First-principles data

compound & symmetry & system & lab value & functional & result \\
\hline
monoclinic SnV$_{6}$O$_{8}$F$_{6}$ & C2/m & - & - & r²SCAN & ρ 4.11 g/cm^3; decomposition energy ΔE$_{d}$ (compound minus competing phases) 58 meV atom⁻¹; energy of cohesion 5.58 eV/atom \\
IrPtGa3 & Pnc2 & - & - & r²SCAN & ρ 12.60 g/cm^3; energy of cohesion 4.82 eV/atom; DOS(E$_{F}$) 0.103 per eV per atom \\
monoclinic ordered Cs$_{2}$Si$_{2}$Te$_{1.5}$Se$_{3.5}$ & Cc & - & - & r2SCAN+rVV10 & ρ 4.01 g/cm^3; decomposition energy ΔE$_{d}$ (compound minus competing phases) 2 meV atom⁻¹; energy of cohesion 3.60 eV/atom \\
orthorhombic CaO$_{2}$ & Pnnm & - & CaO2 (I4/mmm): density 3.23 g/cm³ & r²SCAN & ρ 3.22 g/cm^3; decomposition energy ΔE$_{d}$ (compound minus competing phases) 73 meV atom⁻¹; energy of cohesion 4.68 eV/atom \\
orthorhombic ThIrSb$_{3}$ & Pbcm & - & - & r²SCAN & ρ 10.47 g/cm^3; decomposition energy ΔE$_{d}$ (compound minus competing phases) 84 meV atom⁻¹; energy of cohesion 4.82 eV/atom; DOS(E$_{F}$) 0.45 per eV per atom \\
hexagonal Be$_{2}$GaN & P6$_{3}$/mmc & - & - & r²SCAN & ρ 4.23 g/cm^3; decomposition energy ΔE$_{d}$ (compound minus competing phases) 325 meV atom⁻¹; energy of cohesion 4.24 eV/atom; DOS(E$_{F}$) 0.20 per eV per atom \\
orthorhombic CoRuPS & Pmn2$_{1}$ & spin-unpolarized & - & r²SCAN & ρ 6.99 g/cm^3; energy of cohesion 4.73 eV/atom; DOS(E$_{F}$) 0.292 per eV per atom \\
LiErSe2 & R-3m & - & - & r²SCAN & ρ 6.10 g/cm^3; decomposition energy ΔE$_{d}$ (compound minus competing phases) -56 meV atom⁻¹ \\
tetragonal In$_{4}$GeAs$_{3}$ & I$\bar{4}$2m & - & - & r2SCAN+rVV10 & ρ 5.56 g/cm^3; decomposition energy ΔE$_{d}$ (compound minus competing phases) 92 meV atom⁻¹; energy of cohesion 3.16 eV/atom; DOS(E$_{F}$) 0.41 per eV per atom \\
trigonal LiMg$_{2}$SbP & P3m1 & - & - & rev-vdW-DF2 & ρ 3.05 g/cm^3; decomposition energy ΔE$_{d}$ (compound minus competing phases) 197 meV atom⁻¹; DOS(E$_{F}$) 0.44 per eV per atom \\
Cu3FeTa3O12 & R-3 & - & - & r2SCAN+U & ρ 7.71 g/cm^3; decomposition energy ΔE$_{d}$ (compound minus competing phases) 19 meV atom⁻¹ \\
orthorhombic PbP$_{2}$S$_{6}$ & Fdd2 & - & - & r2SCAN+rVV10 & ρ 3.45 g/cm^3; decomposition energy ΔE$_{d}$ (compound minus competing phases) 61 meV atom⁻¹; energy of cohesion 3.51 eV/atom \\
rhombohedral TmCuO$_{2}$ & R$\bar{3}$m & - & - & r2SCAN+U & ρ 7.53 g/cm^3; decomposition energy ΔE$_{d}$ (compound minus competing phases) 20 meV atom⁻¹ \\
cubic Ba$_{4}$ZnGa$_{12}$Sn$_{4}$P$_{6}$ & I$\bar{4}$3m & - & - & r²SCAN & ρ 5.45 g/cm^3; decomposition energy ΔE$_{d}$ (compound minus competing phases) 74 meV atom⁻¹; energy of cohesion 3.34 eV/atom \\
monoclinic Ni$_{9}$O$_{13}$ & C2/m & - & - & r2SCAN+U & ρ 5.53 g/cm^3 \\
grossular (Ca$_{3}$Al$_{2}$Si$_{3}$O$_{12}$) & - & - & density 3.595 g/cm³ (garnet (grossular)) & r²SCAN & ρ 3.60 g/cm^3; decomposition energy ΔE$_{d}$ (compound minus competing phases) -28 meV atom⁻¹; energy of cohesion 6.39 eV/atom \\